Compound & Symmetry & System & Method & Unit-cell edge length a [Å] & c [Å] & Average bond length at the dopant site (4 nearest neighbors) [Å] & Lattice volume change on a per-atom basis [%] \\
\hline
chalcopyrite copper indium sulfide & I-42d & point defect Ta$_{Cu}$, site fraction 1/8 & r²SCAN & 5.622 & 11.11 & 2.347 & 3.467 \\